Computed values

## Nb3Ni4 [I4/mmm], +1.5% biaxial strain in the (110) plane
r²SCAN results
lattice constant a: 3.159 Å
lattice constant c: 19.66 Å
density: 8.694 g/cm³
mean distance to the nearest neighbour: 2.567 Å
shortest distance from Nb to its first shell of neighbours: 2.565 Å
longest distance from Nb to its first shell of neighbours: 3.202 Å

## rhombohedral Ti2GaN [R-3m, rhombohedral]
r²SCAN results
lattice constant a: 2.992 Å
lattice constant c: 20.01 Å
density: 5.762 g/cm³
mean distance to the nearest neighbour: 2.254 Å
experiment: Ti2GaN (P63/mmc): density = 5.75 g/cm³ (theoretical density from lattice parameters)